Compound, Symmetry, Case, Functional, Remark, Ionisation energy [eV]
BaCl2, P-62m, "(10-10) surface, 13.8 Å film", PBE0@PBE, -, 8.23
tetragonal lead monoxide, -, "2D sheet, 1 layer", RPBE, -, 4.48
BiGeSbSe4, R3m, "2D sheet, 1 layer", HSE06, doubtful, 5.25
MgTa2O6 (magnesium tantalate), P4_2/mnm, "(001) facet, 4.6 Å film", PBEsol, -, 7.43